Compound, System, Theory, Remark, Lowest principal value of the saddle's elastic dipole less the ground state's orientation average (positive if it expands the crystal) [eV], Middle principal value of the saddle's elastic dipole less the ground state's orientation average (positive if it expands the crystal) [eV], Highest principal value of the saddle's elastic dipole less the ground state's orientation average (positive if it expands the crystal) [eV]
monoclinic hafnium dioxide, "Ni diffusing interstitially, path: the lowest for long-range travel within one plane, charge 0", r²SCAN, not checked against measurements, 0.5, 14.3, 14.9